DFT results

1. perovskite SrZrO3 with 1 Y for Zr and 1 interstitial H in 8 formula units, lowest arrangement found, stress-free, space group P1, pseudocubic axes a ≤ b ≤ c: DFT (PBEsol) (remark: not checked against measurements; includes local shifts around the defects) average polar shift of Zr in the a direction 0.017 Å, average Zr polar off-centering along b 0.010 Å, polar displacement parallel to c averaged over zirconium sites 0.004 Å
2. Bi/Na-substituted SrZrO<sub>3</sub> in the perovskite structure (1 Sr-site Bi and 1 Sr-site Na per 8 f.u.), lowest arrangement found, stress-free, space group Pm, pseudocubic axes a ≤ b ≤ c: DFT-LDA (remark: not checked against measurements; functionals give different space groups; includes local shifts around the defects) average polar shift of Zr in the a direction 0.007 Å, average Zr polar off-centering along b 0.000 Å, polar displacement parallel to c averaged over zirconium sites 0.020 Å